Relaxed structures from a DFT study of the reaction Al(CH3)3* → Al(CH3)2* + CH3* on Al-terminated RuAl(100) precovered with 1.2 (EtCp) per nm²

They can include metastable forms and reference structures, such as a clean host or a free molecule. Learned potentials proposed many of the starting structures, and made any amorphous part.

A slab (Al72C14H18Ru54), relaxed in rev-vdW-DF2 with the first 72 atoms held:
158
Lattice="12.6974 0 0 0 12.6974 0 0 0 27.5" pbc="T T F"
Al 0 0 6
Al 4.233 0 6
Al 8.465 0 6
Al 2.116 2.116 6
Al 6.349 2.116 6
Al 10.581 2.116 6
Al 0 4.233 6
Al 4.233 4.233 6
Al 8.465 4.233 6
Al 2.116 6.349 6
Al 6.349 6.349 6
Al 10.581 6.349 6
Al 0 8.465 6
Al 4.233 8.465 6
Al 8.465 8.465 6
Al 2.116 10.581 6
Al 6.349 10.581 6
Al 10.581 10.581 6
Ru 2.116 0 7.496
Ru 6.349 0 7.496
Ru 10.581 0 7.496
Ru 0 2.116 7.496
Ru 4.233 2.116 7.496
Ru 8.465 2.116 7.496
Ru 2.116 4.233 7.496
Ru 6.349 4.233 7.496
Ru 10.581 4.233 7.496
Ru 0 6.349 7.496
Ru 4.233 6.349 7.496
Ru 8.465 6.349 7.496
Ru 2.116 8.465 7.496
Ru 6.349 8.465 7.496
Ru 10.581 8.465 7.496
Ru 0 10.581 7.496
Ru 4.233 10.581 7.496
Ru 8.465 10.581 7.496
Al 0 0 8.993
Al 4.233 0 8.993
Al 8.465 0 8.993
Al 2.116 2.116 8.993
Al 6.349 2.116 8.993
Al 10.581 2.116 8.993
Al 0 4.233 8.993
Al 4.233 4.233 8.993
Al 8.465 4.233 8.993
Al 2.116 6.349 8.993
Al 6.349 6.349 8.993
Al 10.581 6.349 8.993
Al 0 8.465 8.993
Al 4.233 8.465 8.993
Al 8.465 8.465 8.993
Al 2.116 10.581 8.993
Al 6.349 10.581 8.993
Al 10.581 10.581 8.993
Ru 2.116 0 10.489
Ru 6.349 0 10.489
Ru 10.581 0 10.489
Ru 0 2.116 10.489
Ru 4.233 2.116 10.489
Ru 8.465 2.116 10.489
Ru 2.116 4.233 10.489
Ru 6.349 4.233 10.489
Ru 10.581 4.233 10.489
Ru 0 6.349 10.489
Ru 4.233 6.349 10.489
Ru 8.465 6.349 10.489
Ru 2.116 8.465 10.489
Ru 6.349 8.465 10.489
Ru 10.581 8.465 10.489
Ru 0 10.581 10.489
Ru 4.233 10.581 10.489
Ru 8.465 10.581 10.489
Al 0.006 0.006 11.966
Al 4.225 0.005 11.967
Al 2.114 2.094 11.987
Al 6.324 2.122 11.967
Al 10.6 2.118 11.966
Al 4.256 4.223 11.971
Al 12.671 4.23 11.962
Al 8.461 4.259 11.973
Al 6.358 6.34 11.963
Al 10.585 6.344 11.966
Al 2.116 6.376 11.958
Al 0.004 8.458 11.961
Al 4.229 8.464 11.958
Al 8.467 8.468 11.967
Al 2.117 10.587 11.969
Al 6.352 10.579 11.957
Al 10.578 10.577 11.956
Al 8.464 12.678 11.959
Ru 8.458 2.115 13.404
Ru 2.108 4.244 13.399
Ru 6.373 0.018 13.496
Ru 10.552 0.013 13.495
Ru 4.238 2.139 13.53
Ru 12.679 2.139 13.534
Ru 10.583 4.205 13.528
Ru 0.036 6.322 13.537
Ru 4.223 6.319 13.494
Ru 6.351 8.467 13.523
Ru 10.585 8.467 13.527
Ru 0.001 10.58 13.519
Ru 4.232 10.581 13.523
Ru 2.114 0.033 13.571
Ru 6.343 4.202 13.554
Ru 8.465 6.337 13.552
Ru 2.12 8.443 13.557
Ru 8.465 10.61 13.555
Al 4.263 0.036 14.762
Al 12.661 0.029 14.76
Al 6.322 6.321 14.761
Al 10.605 6.319 14.75
Al 0.001 8.444 14.771
Al 4.241 8.432 14.763
Al 8.468 8.472 14.776
Al 2.117 10.587 14.773
Al 6.345 10.612 14.768
Al 10.585 10.611 14.771
Al 0.033 4.216 14.914
Al 8.477 4.171 14.874
Al 2.162 6.282 14.945
Al 8.461 0.067 14.995
Al 6.394 2.097 14.971
Al 10.521 2.096 14.961
Al 2.109 2.209 14.975
Al 4.181 4.207 14.986
C 8.449 0.968 16.837
C 2.119 3.126 16.831
C 3.242 4.227 16.823
C 7.193 1.883 16.938
C 9.66 1.959 16.865
C 2.468 5.553 16.956
C 0.839 3.892 17.118
C 9.057 3.27 17.204
H 5.978 4.51 17.207
C 7.682 3.207 17.329
H 10.966 5.655 17.27
H 0.265 7.19 17.307
C 1.124 5.24 17.361
H 6.359 1.487 17.538
H 12.639 3.401 17.509
H 9.633 4.146 17.506
H 2.962 6.394 17.463
H 10.462 1.66 17.564
H 2.297 2.361 17.609
H 8.494 0.266 17.689
H 3.914 4.089 17.688
C 6.835 4.317 17.878
H 7.43 5.247 17.916
C 0.231 6.289 17.954
C 11.482 5.9 18.216
H 10.929 6.723 18.692
H 11.409 5.016 18.867
H 0.709 6.607 18.899
H 5.665 3.088 19.258
C 6.297 3.988 19.279
H 5.688 4.819 19.663
H 7.122 3.807 19.984
